HSE gives Zn_Si defect near the interface between amorphous SiO2 and the amorphous InGaZnO4 beneath it (1.1 Å into the amorphous SiO2 from interface 1, at a site bonded to 4 O) (remark: one site in one model; involves a charge at which the stack's own anions bond to each other; not converged with the cell's size; this method missed its lab check) a (+2/+1) charge transition level above the a-InGaZnO4 VBM of 0.07 eV, a conduction band minimum of amorphous InGaZnO4 minus the (+2/+1) charge transition level of 2.56 eV, a (+2/+1) charge transition level above the a-SiO2 VBM of 0.52 eV and a conduction band minimum of amorphous SiO2 minus the (+2/+1) charge transition level of 6.96 eV.